* NiCm₆Si₂S₁₄ in P3: r2SCAN meta-GGA mean electron mass 15.00 electron masses
* Sr₂(CN₂)ICl in Cm: r2SCAN meta-GGA mean electron mass 0.48 electron masses